Simulation summary

According to r2SCAN+D3(BJ), Al2SiO5 (Cmcm, no. 63) has a formation energy of -3.14 eV/atom. Experiment gives Al2SiO5 (sillimanite, Pnma) a formation enthalpy of -2585.8 kJ/mol (298.15 K).
According to sX-LDA, In4P2AsSb (P-4m2, no. 115) (remark: doubtful: the gap is so narrow that the bands may be crossed or inverted) has a computed smallest direct gap of 0.087 eV.
At the DFT (PBEsol) level, RbCsSe (P4/nmm, no. 129) (remark: without LO-TO splitting) shows a highest zone-center phonon frequency of 125 cm-1.
According to MVS, Hg2AgAlTe4 (I-42m, no. 121) has a mean electron effective mass of 0.15 m_e.
At the B3LYP+SOC level, MgHgTeSe (Pmm2, no. 25) shows a computed band gap of 1.18 eV.
At the rVV10 level, MgBiSbF12 (P1, no. 1) shows a formation energy of -2.42 eV/atom.
According to HSE06+D3, hcp Ar (P63/mmc) (at 2 GPa) has a volume of 30.9 Å³/atom.
According to r2SCAN meta-GGA, HfTaCoNi (Amm2, no. 38) has a lowest optical phonon at the zone centre (negative if imaginary) of 101.2 cm⁻¹.
At the HSE06 hybrid DFT level, BaSr2NiO4 (C2/c, no. 15) (at 7.5 GPa) shows a computed band gap of 3.07 eV.
At the AM05 level, InGa2Al3Sb6 (P3m1, no. 156) (+2% biaxial strain in the (11-20) plane) shows an energy relative to the unstrained cell of 6.772 meV/atom and a mean in-plane stress, positive in tension of 1.825 GPa.
At the r2SCAN+D4 level, RbCuS (I4/mmm, no. 139) (started as I-4m2) shows an energy relative to the I4/mmm structure of 0.00 meV/atom.
According to mBEEF, Fe2CoNi5 (P2/m, no. 10) has a net magnetic moment of 1.40 μB/atom.